| compound | space group | case | method | result |
|---|---|---|---|---|
| Si | Fd-3m | ordered alloy with Ti on 1 of 16 Si sites, neutral Si15Ti cell of symmetry F-43m, in shear on (111) along [11-2], other stresses relaxed | r²SCAN | strain energy at 19.2% shear strain 89.0 meV atom⁻¹; strain energy at 20.1% shear strain 96.1 meV atom⁻¹; strain energy at 20.6% shear strain 99.7 meV atom⁻¹ |
| indium monophosphide | F-43m | under uniaxial tension along [110], all other stress components relaxed | r²SCAN | elastic strain energy per atom under a tensile strain of 26.2% 297.0 meV atom⁻¹; elastic strain energy per atom under a tensile strain of 27.5% 314.6 meV atom⁻¹ |
| Ni | Fm-3m | in shear on (111) along [11-2], other stresses relaxed | GGA-PBEsol | strain energy at 1.4% shear strain 0.5 meV atom⁻¹; strain energy at 3.5% shear strain 3.1 meV atom⁻¹; strain energy at 7% shear strain 11.6 meV atom⁻¹; strain energy at 10.5% shear strain 23.4 meV atom⁻¹; strain energy at 12.2% shear strain 30.1 meV atom⁻¹; strain energy at 14% shear strain 37.1 meV atom⁻¹ |
| elemental tantalum | Im-3m | compression ∥ [111], all other σ_ij = 0 | r²SCAN | energy increase ΔE over the unstrained state at 0.8% compressive strain 0.7 meV atom⁻¹; energy increase ΔE over the unstrained state at 2% compressive strain 4.4 meV atom⁻¹; energy increase ΔE over the unstrained state at 4% compressive strain 17.5 meV atom⁻¹; energy increase ΔE over the unstrained state at 6% compressive strain 37.4 meV atom⁻¹; energy increase ΔE over the unstrained state at 8% compressive strain 67.5 meV atom⁻¹ |